DFT results

[r²SCAN] CdZnSSe (R3m): minimum optical phonon frequency ω_min at the Γ point (imaginary modes negative) = 28.39 cm⁻¹
[r²SCAN] Sn3NO4F3 (R3): minimum optical phonon frequency ω_min at the Γ point (imaginary modes negative) = 47.48 cm⁻¹
[r²SCAN] Ag6AsPS8 (Pm), -0.8% uniaxial strain parallel to [100]: minimum optical phonon frequency ω_min at the Γ point (imaginary modes negative) = 22.34 cm⁻¹
[PET-OMAD-S (machine-learned potential)] TaNb4Mo (Cmmm), -2% uniaxial strain along [100]: minimum optical phonon frequency ω_min at the Γ point (imaginary modes negative) = 108.7 cm⁻¹
[HSE06] Mg2NbPd3 (P4/mmm), +1% isotropic strain within the (100) plane: minimum optical phonon frequency ω_min at the Γ point (imaginary modes negative) = 80.11 cm⁻¹
[PBEsol] CoZn3 (I4/mmm): minimum optical phonon frequency ω_min at the Γ point (imaginary modes negative) = 140.3 cm⁻¹
[PBEsol] RbTlS2 (P-6m2): minimum optical phonon frequency ω_min at the Γ point (imaginary modes negative) = 64.87 cm⁻¹, direction-averaged optical dielectric constant = 5.006, orientationally averaged refractive index in the long-wavelength limit = 2.237
[PET-OMat-S (machine-learned potential)] In4Al2PSb5 (P3m1), +3% biaxial strain in the (0001) plane: minimum optical phonon frequency ω_min at the Γ point (imaginary modes negative) = 24.05 cm⁻¹
[r²SCAN] CoRh (Amm2), same cell size and shape as FeCo (remark: doubtful: it relaxed to a cell whose proportions differ from the given one's by over 8%): minimum optical phonon frequency ω_min at the Γ point (imaginary modes negative) = 152.9 cm⁻¹
[LDA] ZrNiCuAl (F-43m): minimum optical phonon frequency ω_min at the Γ point (imaginary modes negative) = 123.4 cm⁻¹
[SOGGA] In4AsPSb2 (I-4): minimum optical phonon frequency ω_min at the Γ point (imaginary modes negative) = 41.26 cm⁻¹
[HSE06] WAlO4 (C2/m), -1% isotropic strain within the (001) plane: minimum optical phonon frequency ω_min at the Γ point (imaginary modes negative) = 160.4 cm⁻¹